Simulation summary

At the HSE06+D3(BJ) level, Pt2PdSe6 in P-31m, trigonal (P-31m order with 33% unlike pairs) (remark: doubtful: it includes the strain energy of another functional's geometry) shows an energy measured from that of the P-31m ordering with an unlike-pair fraction of 67% of 4.606 meV atom⁻¹.